Formula & Symmetry & Functional & Cell volume per atom [Å3/atom] \\
\hline
La$_2$SnTe & No. 141 & r2SCAN meta-GGA & 35 \\